HSE06 run on SnAl2ZnN4 (#1) finished: computed band gap = 1.9 eV
PBEsol run on FeCsF6 (#166) finished: cell volume per atom = 17 Å³/atom